{"formula": "RuNi₄Ag₃", "sg": "P1", "xc": "PBEsol", "total magnetic moment per atom [Bohr magnetons per atom]": 0.29}
{"formula": "RuCo₂Ag", "sg": "P3m1", "xc": "PBEsol", "total magnetic moment per atom [Bohr magnetons per atom]": 0.73}